DFT results

According to r²SCAN, recoil-free γ-ray resonance absorption by iridium-193 in Rb3K2IrO6 in No. 12 has an isomer shift against Ir metal (Ir) of 1.40 mm/s.
According to r²SCAN, recoil-free γ-ray resonance absorption by iridium-193 in MoIr2Zn in No. 123 has an isomer shift against Ir metal (Ir) of 0.43 mm/s.